{"compound": "FrS2Y", "space_group": "R-3m, No. 166", "method": "r2SCAN+rVV10", "S NQCC (absolute value) [MHz]": 0.404, "highest S NQR frequency [MHz]": 0.202}